Simulation summary

formula & space group & theory & volume [Å³/atom] \\
\hline
ordered Cd$_{0.8}$Hg$_{0.2}$Se & R3m & DFT-PBEsol & 28.4 \\